First-principles data

[r2SCAN meta-GGA] hafnium boride (HfB2) (P6/mmm), lithium interstitial migration (remark: not checked against measurements; may not be converged with the cell's size): solution energy at the highest saddle (against bulk Li) = 7.51 eV
[RPBE on r²SCAN geometries] zirconium boride (ZrB2) (P6/mmm), magnesium interstitial migration (remark: not checked against measurements; may not be converged with the cell's size): solution energy at the highest saddle (against bulk Mg) = 12.49 eV